SrCoAl4 (Cmcm) / r²SCAN / shear modulus: 52 GPa / elastic modulus (E): 125 GPa
zirconium ditelluride (P-3m1) / r²SCAN / shear modulus: 29 GPa / elastic modulus (E): 73 GPa
Cu5Au3Te (Cmcm) / r²SCAN / shear modulus: 24 GPa / elastic modulus (E): 64 GPa
Ru3RhSi4 (Im-3m) / r²SCAN / shear modulus: 106 GPa / elastic modulus (E): 280 GPa
SrGeTe2 (R-3m) / r²SCAN+rVV10 / shear modulus: 28 GPa / elastic modulus (E): 70 GPa
PdW4S8 (P6_3mc) / r²SCAN / shear modulus: 38 GPa / elastic modulus (E): 97 GPa
Al2SiO5 (C2/m) / r²SCAN / shear modulus: 121 GPa / elastic modulus (E): 297 GPa [experiment: Al2SiO5 (sillimanite, Pnma): shear modulus 92.86 GPa (single crystal, 298 K, Hill average from single-crystal elastic constants, Brillouin scattering), Young's modulus 235.9 GPa]
NiTi13Ge2O32 (Immm) / r²SCAN+U / shear modulus: 120 GPa / elastic modulus (E): 308 GPa
Ni2MnGa (I4/mmm) / r²SCAN / shear modulus: 69 GPa / elastic modulus (E): 183 GPa
BaAl2C2 (I4/mmm) / r²SCAN / shear modulus: 65 GPa / elastic modulus (E): 159 GPa
sodium bismuth sulfide (C2/m) / r²SCAN+rVV10 / shear modulus: 31 GPa / elastic modulus (E): 77 GPa
V2Ni7 (C2/m) / r²SCAN / shear modulus: 102 GPa / elastic modulus (E): 268 GPa
CuScW2O8 (C2/c) / r²SCAN / shear modulus: 53 GPa / elastic modulus (E): 142 GPa
LiCuZnSiS4 (Pc) / r²SCAN / shear modulus: 30 GPa / elastic modulus (E): 78 GPa
Mg3ZnO4 (P6_3/mmc) / r²SCAN+rVV10 / shear modulus: 60 GPa / elastic modulus (E): 157 GPa
copper selenate (P-1) / r²SCAN+U+rVV10 / shear modulus: 35 GPa / elastic modulus (E): 89 GPa